DFT results

monoclinic Cu5F8 (space group C2/m) by r²SCAN => formation energy from the elements -1.57 eV/atom
CdZnPdF6 (space group P-31c) by r²SCAN => formation energy from the elements -2.13 eV/atom
monoclinic KCuAsCl6 (space group C2) by r²SCAN+rVV10 => formation energy from the elements -1.13 eV/atom
tetragonal Zr4GaGe (space group P4/mcc) by r²SCAN => formation energy from the elements -0.67 eV/atom